First-principles data

crystal  space group  theory  remark  harmonic mean of the directional hole effective masses [mₑ]
CoVO4  C2/m  r2SCAN+rVV10  doubtful  1.154